2×1-reconstructed Ge(100) with both atoms of each dimer terminated by one H apiece, reaction Ge-H* + SiMe3(NMe2) → Ge-SiMe3* + HNMe2 (SiMe3(NMe2) = (dimethylamino)trimethylsilane), supercell area of 1.28 nm² by rev-vdW-DF2//r²SCAN+rVV10 (remark: not checked against measurements) -> reaction energy to the adsorbed products, relative to the separated reactants -0.42 eV, overall reaction energy, separated reactants to separated products -0.13 eV, energy cost of desorbing the volatile by-product 0.29 eV